r2SCAN meta-GGA gives an Y-on-Nb substitution (Y_{Nb}) in ferroelectric lithium niobate (No. 161) (remark: this charge state isn't settled) a Bader charge of the Y atom (defect charge +4) of 2.27 e and a Bader charge of the Y atom (defect charge +2) of 2.25 e.